Computed values

Formula; Symmetry; Functional; Result
half-Heusler IrTiAs; -; r2SCAN; bulk modulus 185 GPa
SiAs4Te7; P-3m1; r2SCAN+rVV10; bulk modulus 38 GPa
Ti3Si4; Cmcm; r2SCAN+DMFT at 600 K with a fixed double counting, paramagnetic; "paramagnet's gap by DMFT 0.0 eV; mass enhancement by DMFT 1.15; electronic heat capacity coefficient γ by DMFT, per formula unit 8.4 mJ/(mol K²); largest instantaneous local moment along one axis by DMFT 1.64 μB; paramagnet's largest lasting local moment along one axis by DMFT 0.11 μB"
Cr3CaO4; Pm-3n; r2SCAN+U; volume 11.4 Å³ per atom
GaCoGe2; I4/mmm; r2SCAN; formation energy 0.00 eV per atom
BiTi2KTe; I4mm; r2SCAN; formation energy -0.57 eV per atom
CuIn2Si2N5; Pbcn; r2SCAN; volume 12.4 Å³ per atom
Ga4YN5; Pca21; r2SCAN; formation energy -0.87 eV per atom